Simulation summary

| crystal | symmetry | case | functional | remark | p-orbital spin population in the atom's PAW sphere [electrons] |
|---|---|---|---|---|---|
| m-hafnium(IV) oxide | - | substitutional Sc on the Hf site neighboring substitutional Sn on the Hf site (Sc(Hf)–Sn(Hf)), charge 0, spin 1/2, about C1 symmetry, nucleus: O with 2 Hf at 2.02 to 2.10 Å and 1 Sc at 2.05 Å, 2.76 Å from the atom with the most spin | HSE06 | - | 0.027 |
| cubic Y2O3 | Ia-3 | Sc on Y's site, charge +1, spin 1/2, on the Y site with 6 O at a mean 2.28 Å, about C1 symmetry, nucleus: O with 1 Sc at 2.18 Å and 3 Y at 2.27 to 2.38 Å, 2.85 Å from the atom with the most spin | HSE06 | - | 0.054 |
| gallium mononitride | - | Ir in an interstitial position (Ir(i)), charge 0, spin 1/2, about Cs symmetry, nucleus: N with 4 Ga at 1.91 to 2.06 Å and 1 Ir at 2.44 Å, 2.44 Å from the atom with the most spin | HSE06 | - | 0.031 |
| aluminium nitride | - | substitutional S on the N site neighboring an Al vacancy defect (S(N)–v(Al)), charge +1, spin 3/2, about Cs symmetry, nucleus: N with 3 Al at 1.88 to 1.90 Å, with the most spin, mean of 3 alike | HSE06 | the ground state is unsure | 0.516 |
| monoclinic zirconium(IV) oxide | P2_1/c | substitutional C on the O site neighboring substitutional La on the Zr site (C(O)–La(Zr)), charge 0, spin 1/2, on the O site with 4 Zr at a mean 2.21 Å, about C1 symmetry, nucleus: O with 4 Zr at 2.20 to 2.24 Å, 2.72 Å from the atom with the most spin | HSE06 | - | 0.008 |
| α-aluminum(III) oxide | - | substitutional Y on the Al site neighboring an O interstitial (Y(Al)–O(i)), charge +2, spin 1, about C1 symmetry, nucleus: O with 3 Al at 1.88 to 2.00 Å and 1 O at 2.16 Å, with the most spin | HSE06 | - | 0.572 |
| β-trisilicon tetranitride | - | Rh in an interstitial position (Rh(i)), charge -2, spin 1/2, about C3h symmetry, nucleus: N with 3 Si at 1.71 to 1.77 Å, 2.96 Å from the atom with the most spin, mean of 6 alike | HSE06 | this charge is never the stable one | 0.018 |